Calculated properties

## clean (110) surface of molybdenum, reaction [C4H4N]* + MoO2Cl2 → Cl* + [C4H4N]MoO2Cl* at a full inhibitor layer of pyrrole (bound by pyrrole → C4H4N* + ½ H2; 4.6 per nm²), 1.54 nm² cell
r2SCAN+rVV10 results
remark: not checked against measurements
reaction energy (from the separated reactants to the adsorbed products): -0.60 eV

## amorphous HfO2 with 6.7 OH per 100 Å² of surface, reaction OH* + Hthd → thd* + H2O (Hthd = 2,2,6,6-tetramethyl-3,5-heptanedione (enol)), 2.39 nm² cell
ωB97M-V//r2SCAN+rVV10 results
remark: not checked against measurements; one patch of a glass that a learned potential made; other bonds change too
reaction energy (from the separated reactants to the separated products): -0.73 eV
desorption energy of the gaseous product: 0.88 eV

## amorphous SiO2 with 4.1 OH per 100 Å² of surface, reaction [CH3O3S]* + HfCl4 → Cl* + [CH3O3S]HfCl3 at a full inhibitor layer of methanesulfonic acid (bound by MeSO3H + OH* → CH3SO3* + H2O; 3.4 per nm²), less one molecule per cell,, 1.45 nm² cell
optB88-vdW//r2SCAN+rVV10 results
remark: not checked against measurements; one patch of a glass that a learned potential made; the separated products may be too high; the slab has a lower form
reaction energy (from the separated reactants to the separated products): 0.37 eV

## reaction Ir(cod)* → Ir* + cod* on Al/Ir-terminated IrAl(110), cod: 1,5-cyclooctadiene
RPBE//rev-vdW-DF2 results
remark: this method puts whole depositions too far uphill
reaction energy (each species adsorbed separately): 1.78 eV

## uncovered Ru(0001) surface, reaction Co(C5H5)(CO)* → Co(C5H5)* + CO* (further dissociation; following CoCp(CO)2 → Co(C5H5)(CO)* + CO*; the grafted Co is bonded to three Ru of the surface), 1.01 nm² cell
rev-vdW-DF2//r2SCAN+rVV10 results
remark: not checked against measurements; a structure isn't fully relaxed
reaction energy (to the product, at the best site found): 0.03 eV

## clean (110) surface of tungsten, reaction HfCp2Me2 → Hf(C5H5)2Me* + Me* (HfCp2Me2 = bis(cyclopentadienyl)dimethylhafnium) at a full inhibitor layer of pyridine (bound by pyridine → C5H4N* + ½ H2; 4.7 per nm²), 1.48 nm² cell
r2SCAN+rVV10 results
remark: not checked against measurements; the reference layer relaxed to a lower form
reaction energy (from the separated reactants to the adsorbed products): 0.70 eV

## bond scission of adsorbed BHF2 that gives BHF* and F* on iridium (211)
RPBE//rev-vdW-DF2 results
remark: not checked against measurements
reaction energy (each species adsorbed separately): 0.26 eV